Calculations on Cs₂TiF₄Cl₂ in C2/m, no. 12 (P = 1 GPa) with PBEsol yield a distance from Ti to its farthest first-shell neighbor of 1.857 Å and a dilatation ΔV/V of -17.69 %.